[RPBE at r²SCAN's lattice] 4H-SiC (P63mc), S on C's site next to a vacancy of Si, 4H polytype, charge -1, C1 but nearly Cs symmetry: mean distance from S to 3 Si neighbours (for the defect's S) = 2.186 Å